{"compound": "Ca2Rh4Sn3", "space_group": "Cmce", "method": "r2SCAN", "interband part of Im ε(ω) at a photon energy of 3 eV": 9.4, "interband part of Im ε(ω) at a photon energy of 5 eV": 6.3}
{"compound": "Mg8In2Sn", "space_group": "C2/m", "method": "r2SCAN", "interband part of Im ε(ω) at a photon energy of 0.5 eV": 131, "interband part of Im ε(ω) at a photon energy of 0.75 eV": 80, "interband part of Im ε(ω) at a photon energy of 1 eV": 57, "interband part of Im ε(ω) at a photon energy of 1.25 eV": 43, "interband part of Im ε(ω) at a photon energy of 1.5 eV": 33, "interband part of Im ε(ω) at a photon energy of 2 eV": 20}
{"compound": "Y2PtZn3", "space_group": "Pmm2", "method": "r2SCAN", "interband part of Im ε(ω) at a photon energy of 3 eV": 4.9, "interband part of Im ε(ω) at a photon energy of 5 eV": 7.3}
{"compound": "PdPt5Ga2", "space_group": "Pbam", "method": "r2SCAN", "interband part of Im ε(ω) at a photon energy of 3 eV": 17, "interband part of Im ε(ω) at a photon energy of 5 eV": 6.4}
{"compound": "CaLaPt", "space_group": "Amm2", "method": "r2SCAN", "interband part of Im ε(ω) at a photon energy of 3 eV": 8.1, "interband part of Im ε(ω) at a photon energy of 5 eV": 6.6}
{"compound": "GdMn4Al8", "space_group": "I4/mmm", "method": "r2SCAN", "interband part of Im ε(ω) at a photon energy of 0.5 eV": 66, "interband part of Im ε(ω) at a photon energy of 0.75 eV": 43, "interband part of Im ε(ω) at a photon energy of 1 eV": 41, "interband part of Im ε(ω) at a photon energy of 1.25 eV": 30, "interband part of Im ε(ω) at a photon energy of 1.5 eV": 19, "interband part of Im ε(ω) at a photon energy of 2 eV": 17}
{"compound": "La6InSn", "space_group": "P4/mmm", "method": "r2SCAN", "interband part of Im ε(ω) at a photon energy of 3 eV": 10, "interband part of Im ε(ω) at a photon energy of 5 eV": 6.3}
{"compound": "Ba3Ga4Ge4", "space_group": "C2/m", "method": "r2SCAN", "interband part of Im ε(ω) at a photon energy of 3 eV": 16, "interband part of Im ε(ω) at a photon energy of 5 eV": 7.4}
{"compound": "CaLa6Te8", "space_group": "Fm-3m", "method": "r2SCAN+rVV10", "interband part of Im ε(ω) at a photon energy of 0.5 eV": 0.73, "interband part of Im ε(ω) at a photon energy of 0.75 eV": 0.92, "interband part of Im ε(ω) at a photon energy of 1 eV": 3.9, "interband part of Im ε(ω) at a photon energy of 1.25 eV": 2.2, "interband part of Im ε(ω) at a photon energy of 1.5 eV": 1.9, "interband part of Im ε(ω) at a photon energy of 2 eV": 2.2}
{"compound": "Ba2Mg6Al3", "space_group": "P-62m", "method": "r2SCAN", "interband part of Im ε(ω) at a photon energy of 0.5 eV": 83, "interband part of Im ε(ω) at a photon energy of 0.75 eV": 46, "interband part of Im ε(ω) at a photon energy of 1 eV": 25, "interband part of Im ε(ω) at a photon energy of 1.25 eV": 22, "interband part of Im ε(ω) at a photon energy of 1.5 eV": 18, "interband part of Im ε(ω) at a photon energy of 2 eV": 15}
{"compound": "LaCeRu2Sn2", "space_group": "Cm", "method": "r2SCAN", "interband part of Im ε(ω) at a photon energy of 3 eV": 14, "interband part of Im ε(ω) at a photon energy of 5 eV": 10}
{"compound": "TaCo", "space_group": "Pnma", "method": "r2SCAN", "interband part of Im ε(ω) at a photon energy of 0.5 eV": 67, "interband part of Im ε(ω) at a photon energy of 0.75 eV": 43, "interband part of Im ε(ω) at a photon energy of 1 eV": 35, "interband part of Im ε(ω) at a photon energy of 1.25 eV": 32, "interband part of Im ε(ω) at a photon energy of 1.5 eV": 32, "interband part of Im ε(ω) at a photon energy of 2 eV": 30}